At the RPBE on r2SCAN+rVV10 geometries level, one In atom on free-standing pristine monolayer GaSe (remark: the same calculation in r2SCAN+rVV10 missed its lab check) shows a binding strength at the deepest site, measured from the isolated atom (positive if bound) of 0.43 eV and a saddle-point energy for passing through, measured from the free-atom limit of 2.22 eV.